Calculated properties

## Er5TlGa2 (space group I4/mcm, tetragonal)
r2SCAN results
crystal density: 9.57 g/cm3
E_compound − E_competing phases: -19 meV atom⁻¹
DOS at the Fermi level: 0.64 per eV per atom

## BaTeSe2 (space group P-421m)
r²SCAN+rVV10 results
G: 25 GPa
E: 61 GPa